{"compound": "ordered Hf₀.₅Zr₀.₅O₂", "space_group": "Cmmm", "method": "r2SCAN", "ε_inf": 4.52, "lowest Γ-point optical vibrational wavenumber [cm⁻¹]": 111, "wavenumber of the highest vibrational mode at the Brillouin zone center with TO–LO splitting [cm⁻¹]": 790, "mean wavenumber of the polar vibrational modes [cm⁻¹]": 240}
{"compound": "Sr₂Zr₇O₁₆", "space_group": "R-3", "method": "r²SCAN0", "ε_inf": 4.01, "lowest Γ-point optical vibrational wavenumber [cm⁻¹]": 111, "wavenumber of the highest vibrational mode at the Brillouin zone center with TO–LO splitting [cm⁻¹]": 802}
{"compound": "double perovskite La₂MgGeO₆", "method": "HSE06", "ε_inf": 4.11, "lowest Γ-point optical vibrational wavenumber [cm⁻¹]": 39, "wavenumber of the highest vibrational mode at the Brillouin zone center with TO–LO splitting [cm⁻¹]": 732}
{"compound": "Cs2Te4O9", "space_group": "I-42d", "method": "r2SCAN", "ε_inf": 3.88, "lowest Γ-point optical vibrational wavenumber [cm⁻¹]": 20, "wavenumber of the highest vibrational mode at the Brillouin zone center with TO–LO splitting [cm⁻¹]": 791, "mean wavenumber of the polar vibrational modes [cm⁻¹]": 43}
{"compound": "Nd2O2(O2)", "space_group": "C2/m", "method": "HSE06", "ε_inf": 3.78, "lowest Γ-point optical vibrational wavenumber [cm⁻¹]": 103, "wavenumber of the highest vibrational mode at the Brillouin zone center with TO–LO splitting [cm⁻¹]": 945}
{"compound": "CaSiF₆", "space_group": "Fm-3m", "method": "r2SCAN", "ε_inf": 1.78, "lowest Γ-point optical vibrational wavenumber [cm⁻¹]": -34, "wavenumber of the highest vibrational mode at the Brillouin zone center with TO–LO splitting [cm⁻¹]": 836}
{"compound": "Ba₆Sc₂Ga₄O₁₅", "space_group": "Cc", "method": "r2SCAN", "ε_inf": 3.91, "lowest Γ-point optical vibrational wavenumber [cm⁻¹]": 31, "wavenumber of the highest vibrational mode at the Brillouin zone center with TO–LO splitting [cm⁻¹]": 728}
{"compound": "rhombohedral BiAlO₃", "method": "r2SCAN", "ε_inf": 5.43, "lowest Γ-point optical vibrational wavenumber [cm⁻¹]": 76, "wavenumber of the highest vibrational mode at the Brillouin zone center with TO–LO splitting [cm⁻¹]": 743}
{"compound": "Ba7MgW8O32", "space_group": "P1", "method": "B3LYP", "ε_inf": 3.07, "lowest Γ-point optical vibrational wavenumber [cm⁻¹]": 38, "wavenumber of the highest vibrational mode at the Brillouin zone center with TO–LO splitting [cm⁻¹]": 953}
{"compound": "LaGeSbO₆", "space_group": "P312", "method": "r2SCAN", "ε_inf": 3.69, "lowest Γ-point optical vibrational wavenumber [cm⁻¹]": 120, "wavenumber of the highest vibrational mode at the Brillouin zone center with TO–LO splitting [cm⁻¹]": 721}
{"compound": "orthorhombic perovskite BiInO₃", "space_group": "Pna2₁", "method": "r2SCAN", "ε_inf": 5.45, "lowest Γ-point optical vibrational wavenumber [cm⁻¹]": 61, "wavenumber of the highest vibrational mode at the Brillouin zone center with TO–LO splitting [cm⁻¹]": 595}
{"compound": "Y₁₅GaGe₁₆O₅₆", "space_group": "Cm", "method": "r2SCAN", "ε_inf": 4.06, "lowest Γ-point optical vibrational wavenumber [cm⁻¹]": 63, "wavenumber of the highest vibrational mode at the Brillouin zone center with TO–LO splitting [cm⁻¹]": 799}
{"compound": "ZrSnO₄", "space_group": "Cmmm", "method": "r2SCAN", "ε_inf": 4.32, "lowest Γ-point optical vibrational wavenumber [cm⁻¹]": 125, "wavenumber of the highest vibrational mode at the Brillouin zone center with TO–LO splitting [cm⁻¹]": 764}
{"compound": "BiTa3O9", "space_group": "P21/m", "method": "r2SCAN", "ε_inf": 5.51, "lowest Γ-point optical vibrational wavenumber [cm⁻¹]": -64, "wavenumber of the highest vibrational mode at the Brillouin zone center with TO–LO splitting [cm⁻¹]": 961}
{"compound": "ZrMo₂O₈", "space_group": "P-3m1", "method": "r2SCAN", "ε_inf": 3.89}
{"compound": "CaYO2(O2)", "space_group": "Cm", "method": "HSE06, on the structure from r²SCAN", "ε_inf": 3.20}